First-principles data

HSE gives vanadium incorporated on the Si sublattice neighboring F incorporated on the C sublattice in 4H-SiC (4H polytype, charge 0, spin 1, on the hexagonal site of Si and the quasi-cubic site of C, about Cs symmetry, nucleus: C with 3 Si at 1.85 to 1.86 Å and 1 V at 1.99 Å, 1.99 Å from the atom with the most spin) an isotropic ¹³C hyperfine coupling constant of -13.0 MHz, a dipolar ¹³C hyperfine coupling constant T (A∥ = a_iso + 2T) of -0.46 MHz, a net unpaired spin inside the atomic Voronoi polyhedron of -0.016 electrons, a l = 0 projected spin population in the atom's PAW sphere of -0.004 electrons and a p contribution to the site's PAW-sphere spin magnetisation of -0.023 electrons.